{"formula": "Bi₂SbTe", "sg": "R3̄m", "xc": "PET-MAD-S 1.6 (machine-learned potential)", "remark": "doubtful: it relaxed to a cell whose proportions differ from the given one's by over 8%", "incompressibility [GPa]": 57}
{"formula": "YFeCrSi₂(100) surface", "sg": "I4̄m2", "case": "7.7 Å slab", "xc": "PET-OMat-S (machine-learned potential)", "surface energy per unit area [J m-2]": 1.93}
{"formula": "Ta₃Ir₄Al", "sg": "P4/mmm", "xc": "r2SCAN", "atomic volume [Å³/atom]": 15.3}
{"formula": "Sc2ZrN3", "sg": "Immm", "case": "(001) surface, 14.3 Å film", "xc": "HSE06", "computed electronic band gap [eV]": 0.00}
{"formula": "Ti₃Nb₃GeSi₂(101̄0) surface", "sg": "P6̄2m", "case": "5.9 Å slab", "xc": "r2SCAN+D3(BJ)", "electron work function [eV]": 3.98}
{"formula": "Mg₂SeI₂", "sg": "R3̄m", "case": "two-dimensional (2D) nanosheet, N = 2 layers", "xc": "HSE12", "conduction band minimum below the vacuum level [eV]": 3.15}
{"formula": "Sc₂InAl₂N₅", "sg": "Imm2", "case": "neutral aluminum vacancy (VAl) (site 2 of 2), 50-atom supercell", "xc": "LC-ωPBE", "computed HOMO-LUMO gap [eV]": 4.277, "net spin magnetisation per cell [μ_B]": 3, "highest spin moment of any atom [μ_B]": 0.657}
{"formula": "Cu₂GeTe₃", "sg": "Cc", "xc": "r2SCAN", "unit cell dimension a [Å]": 7.314, "lattice parameter b [Å]": 12.69, "lattice constant c [Å]": 7.350}
{"formula": "Ba2IrCuS5O", "sg": "Cm", "xc": "N12", "remark": "doubtful", "DOS within ~0.4 eV of EF [states/eV per atom]": 0.524}
{"formula": "Cu3GeO4", "sg": "Pmn21", "xc": "MACE-MPA-0 (machine-learned potential)", "incompressibility [GPa]": 60}
{"formula": "Li₂BaSiSSe₃", "sg": "Cm", "case": "chlorine on the sulfur site (ClS), 1 out of 8", "xc": "HSE06", "computed widest band gap in the vicinity of the Fermi level [eV]": 1.518, "computed HOMO-LUMO gap [eV]": 1.518, "net spin magnetisation per cell [μ_B]": 1, "highest spin moment of any atom [μ_B]": 0.301}
{"formula": "Sn₇Ge₉", "sg": "P1", "case": "neutral tin antisite on the germanium site (SnGe) (site 8 of 9), 32-atom supercell, Sn-rich conditions", "xc": "HSE06", "remark": "doubtful: it includes the strain energy of another functional's geometry", "formation energy E_f [eV]": -0.02}
{"formula": "Co₃Cu₄(010) surface", "sg": "Imm2", "case": "8.9 Å slab", "xc": "BLYP", "DOS within ~0.2 eV of EF [states/eV per atom]": 0.971, "degree of spin polarisation around EF [%]": -67.08, "highest spin moment of any atom [μ_B]": 1.767}
{"formula": "Sr₂Au₃Ga₆", "sg": "P31m", "case": "neutral gallium vacancy (VGa) (4-fold site), 33-atom host supercell, chemical potentials taken from the elemental phases", "xc": "r2SCAN", "formation energy E_f [eV]": 1.16}
{"formula": "Ru3Al2B2", "sg": "Cmmm", "case": "Si substituting for Al, 1 in 10", "xc": "HSE06", "remark": "doubtful: the cell isn't fully relaxed", "DOS within ~0.4 eV of EF [states/eV per atom]": 0.184}
{"formula": "MgLu₂TiO₆", "sg": "P2₁/c", "case": "neutral titanium vacancy (VTi), 40-atom host supercell, chemical potentials taken from the elemental phases", "xc": "HSE06", "remark": "doubtful: it includes the strain energy of another functional's geometry", "formation energy E_f [eV]": 16.69}